Simulation summary

- P3Tc [P21/m]: r2SCAN meta-GGA (remark: the crystal is unstable) energy release (−ΔE) on reactive uptake of O2 5.83 eV per molecule
- half-Heusler AuGdPb: r2SCAN meta-GGA energy release (−ΔE) on reactive uptake of O2 9.61 eV per molecule, O2 uptake by weight in the first reaction step 2.8 %
- CuGa2LiSe4 [Pc]: r²SCAN+rVV10 (remark: the crystal is unstable) energy release (−ΔE) on reactive uptake of O2 4.97 eV per molecule
- CdCsCuSe2 [I-4m2]: r2SCAN meta-GGA (remark: the crystal is unstable) energy release (−ΔE) on reactive uptake of O2 4.47 eV per molecule
- As4Cd3K2 [Ibam]: r²SCAN+rVV10 (remark: the crystal is unstable) energy release (−ΔE) on reactive uptake of O2 6.51 eV per molecule
- Rb2Hg3Se4 [Ibam]: r²SCAN+rVV10 energy release (−ΔE) on reactive uptake of O2 3.22 eV per molecule, O2 uptake by weight in the first reaction step 4.4 %
- AgRhTe4 [P21/c]: r2SCAN meta-GGA energy release (−ΔE) on reactive uptake of O2 3.26 eV per molecule, O2 uptake by weight in the first reaction step 3.7 %
- KAsSe2 [Cc]: r²SCAN+rVV10 energy release (−ΔE) on reactive uptake of O2 3.97 eV per molecule, O2 uptake by weight in the first reaction step 11.8 %
- thallium gallium sulfide [I4/mcm]: r²SCAN+rVV10 (remark: the crystal is unstable) energy release (−ΔE) on reactive uptake of O2 4.17 eV per molecule
- LiO4Ti2 spinel, species: O2: r2SCAN meta-GGA energy release (−ΔE) on reactive uptake of O2 7.52 eV per molecule, O2 uptake by weight in the first reaction step 3.4 %
- Fr2CuVS4 [Fddd]: r²SCAN+rVV10 energy release (−ΔE) on reactive uptake of O2 4.46 eV per molecule
- RhS6Sn2Tl [Cmcm]: r²SCAN+rVV10 energy release (−ΔE) on reactive uptake of O2 4.19 eV per molecule, O2 uptake by weight in the first reaction step 6.5 %
- MoTe4W [P-6m2]: r²SCAN+rVV10 (remark: the crystal is unstable) energy release (−ΔE) on reactive uptake of O2 6.25 eV per molecule
- CdS2Zn [P-4m2]: r²SCAN+rVV10 (remark: the crystal is unstable) energy release (−ΔE) on reactive uptake of O2 3.99 eV per molecule
- As4Ga2Sr3 [C2/c]: r²SCAN+rVV10 energy release (−ΔE) on reactive uptake of O2 7.88 eV per molecule, O2 uptake by weight in the first reaction step 3.4 %
- AcCdRbTe3 [Cmcm]: r2SCAN meta-GGA (remark: the crystal is unstable) energy release (−ΔE) on reactive uptake of O2 6.64 eV per molecule